DFT results

Calculations on the reaction NH3* → NH2* + H* on Ru(0001) precovered with 1.3 cod per nm² (1.59 nm² cell, cod: 1,5-cyclooctadiene) with r²SCAN+rVV10//rev-vdW-DF2 (remark: the same calculation in rev-vdW-DF2 missed its lab check on clean surfaces' barriers) yield a forward activation barrier from the adsorbed reactant of 1.29 eV and a reverse activation energy relative to the separately adsorbed products of 1.59 eV.
Calculations on the band of the O-H stretch of weakly hydrogen-bonded OH bonded to Ga and W (one mode per cell) at the reacting site before the step O-WF5* + H2O → O-WF4(OH)* + HF (earlier: WF6 binds at O-H and loses F as HF) on OH-terminated amorphous InGaZnO4 (6.9 OH nm⁻²) (cell area 1.2 nm²) with rev-vdW-DF2 (remark: not checked against measurements; one small patch, and a learned potential made the glass) yield an IR intensity per cell with the field normal to the surface of 45 km/mol.
With r²SCAN ΔSCF on r²SCAN+rVV10 geometries, we obtain for a surface Ti atom (bonded to 5 O, and to S of the adsorbate; 0.7 Å below the adsorbate-free surface's top heavy atom) beside intact adsorbed EtSH on clean (101) face of TiO2 in the anatase structure (surface concentration Γ = 0.86 nm⁻²) (remark: its lab check passed, but had no case like this; less sure for a transition metal in a compound) a titanium 2p3/2 core-electron binding energy shift (ΔCEBE) from the same level in the substrate of -0.12 eV, an initial-state term of ΔEB(Ti 2p3/2) relative to the substrate line of -0.23 eV and a final-state (screening) contribution to the Ti 2p3/2 binding energy shift from the substrate line of 0.11 eV.
With HSE06, we obtain for the F–Sc complex (F_{O}–Sc_{Hf}) in monoclinic hafnium(IV) oxide [P2_1/c, no. 14] (ground-state structure at each charge state q) (remark: the supercell may bias an open shell's anisotropy; not checked against measurements) a change in formation energy per unit tensile biaxial strain in the (001) plane for charge state -1 with the Fermi level at the valence band maximum of -47 meV/% and a strain derivative of the defect formation energy under uniaxial tension along [100], charge state -1, Fermi level at the VBM of -70 meV/%.
Calculations on the ligand transfer F* + Ga(CH3)3 → CH3* + GaF(CH3)2, which hands CH3 to a top Sn atom (originally bonded to 6 F) on (001)-oriented SnF4 surface (1.65 nm² surface cell) with transition-state theory on r²SCAN+rVV10 (remark: this method missed its lab check on barriers) yield a lg(r/s⁻¹) per free surface site at 150 °C, starting from the gas at a pressure of 1 Torr of -0.2, a lg(r/s⁻¹) per free surface site at 250 °C, starting from the gas at a pressure of 1 Torr of -0.3 and a lg(r/s⁻¹) per free surface site at 350 °C, starting from the gas at a pressure of 1 Torr of -0.4.
Calculations on an O atom (bonded to 3 In and 1 Ga; 3.00 Å from the defect) at an O vacancy holding one H (charge -1; as H on metal; the missing O was bonded to 1 In, 2 Ga and 1 Zn; nearest metals Ga at 1.6 Å, Ga at 1.6 Å, Zn at 2.1 Å, In at 2.1 Å and In at 3.7 Å) in amorphous multicomponent oxide with In, Ga and Zn cations in a mole ratio of 2:1:1 with r2SCAN (remark: not checked against measurements; a learned potential made the glass; it may ionize in a larger cell; metals trap two of the electrons, and in HSE06 such forms are almost never as stable as charge +1; without the cell's charged background, about 0.2 eV higher per unit of positive charge; with the core hole its sign may differ) yield an O 1s binding energy shift without final-state effects, relative to the O average in the defect-free film of 0.04 eV and an O 1s binding energy shift in the initial-state approximation, relative to the same atom without the defect of -0.09 eV.
Calculations on interstitial Ru in zinc-blende GaAs [F-43m] (net spin 0 μB at charge +2 and 1 μB at charge +1) with DD-r²SCAN yield a ΔQ (+2/+1) of 2.95 amu^½ Å and a largest shift in atomic position between the relaxed +2 and +1 charge states of 0.14 Å.
With r2SCAN, we obtain for La diffusing by the vacancy mechanism in Nb4N3 [I4/mmm, no. 139] (substitutional on the Nb site, paired with V_Nb) (remark: not checked against measurements; activation energies built on it missed their lab check) a barrier to migration parallel to the (001) plane of 3.34 eV, an Em (3D), upper bound of 4.56 eV and an E_saddle,max (solute hops) − E_min (solute–vacancy pair) of 2.99 eV.
With PBEsol, we obtain for the band of the scissor of CH2 bonded to two C (mixed with the antisymmetric deformation of CH3 bonded to C; one mode per cell) at the reacting site after the step O-H* + Si(nPr)Cl3 → O-Si(nPr)Cl2* + HCl on hydroxylated α-Al2O3(0001), with 15.3 bridging OH per nm² (1.4 nm² cell) (remark: not checked against measurements; the product may have lower forms; rough, from few k-points) an IR intensity per cell summed over both in-plane directions of 7.7 km/mol.
With rev-vdW-DF2, we obtain for N(CH3)3 adsorbed on Al-terminated D023-ZrAl3(110) a minimum adsorbate–surface N–Al distance of 2.16 Å and a C-N bond length of the adsorbed species of 1.48 Å.
Calculations on a vanadium substitutional on Sb in orthorhombic diantimony triselenide (substitutional on Wyckoff letter c (multiplicity 4), selenium coordination number 5, mean neighbour distance 2.84 Å) with HSE06 (remark: less sure for a partly filled d or f shell; this method missed its lab check) yield an ε(0/+1) − Ev of 0.28 eV, an Ec − ε(0/+1) of 1.16 eV, an ε(-1/0) − Ev of 0.68 eV and an Ec − ε(-1/0) of 0.76 eV.
With PBEsol on r²SCAN+rVV10 geometries, we obtain for an m-ZrO2 (-111) slab in vacuum (P21/c, 6 cation layers) (bare, doped with 1 N for O and 1 F for O per 44 Å² cell, dopants in the second cation layer) (remark: the same calculation in r2SCAN+rVV10 missed its lab check) an energy of segregation from the center of the slab (negative if exothermic) of -0.093 eV per N.